DFT results

Q: What does r²SCAN+rVV10 give for the cubic TiRu(110)/rhombohedral GeTe(112̄0) interface?
A: The minimum distance across the interface d_min is 2.51 angstrom and the interfacial dipole is 0.17 eV.

Q: What does r²SCAN+rVV10 give for the monoclinic Cu₆Sn₅(001)/orthorhombic PtSi(011) interface?
A: The work per unit area to separate the interface into two free surfaces is 2.10 J/m², the minimum distance across the interface d_min is 2.38 angstrom and the contact potential is -0.53 eV.

Q: What does HSE06 + spin-orbit coupling give for the SiGe (87.5% Ge)/Ge interface, coherently strained to (110)-oriented Ge?
A: The conduction-band edge of Ge above that of Si₀.₁₂₅Ge₀.₈₇₅ is 0.038 eV, the valence-band edge of Si₀.₁₂₅Ge₀.₈₇₅ above that of Ge is -0.088 eV, the computed bandgap of Si₀.₁₂₅Ge₀.₈₇₅ is 0.767 eV and the computed bandgap of Ge is 0.716 eV.

Q: What does r²SCAN+rVV10 give for the monoclinic InGa₃N₄(010) [wurtzite (11-20)]/trigonal Pd₃P₂S₈(0001) interface?
A: The work per unit area to separate the interface into two free surfaces is 0.20 J/m², the minimum distance across the interface d_min is 2.63 angstrom and the interfacial dipole is 0.58 eV.

Task: estimate the r²SCAN+rVV10 result for the orthorhombic HfGe₂(010)/tetragonal Ba₃In₂O₆(001) interface.
Answer: minimum distance across the interface d_min 1.87 angstrom and interfacial dipole 0.90 eV

Q: What does r2SCAN meta-GGA give for the SiGe(110)/PdTe₂ interface?
A: The interface energy E_int is 0.62 J/m².

Q: What does r²SCAN+rVV10 give for the orthorhombic ZnAs(010)/cubic SrTiO₃(110) interface?
A: The work per unit area to separate the interface into two free surfaces is 0.45 J/m², the minimum distance across the interface d_min is 1.82 angstrom and the interfacial dipole is 0.04 eV.

Q: What does r²SCAN+rVV10 give for the tetragonal AgInSe₂(110)/tetragonal CaCrO₄(101) interface?
A: The work per unit area to separate the interface into two free surfaces is 0.46 J/m², the minimum distance across the interface d_min is 2.23 angstrom and the interfacial dipole is 1.87 eV.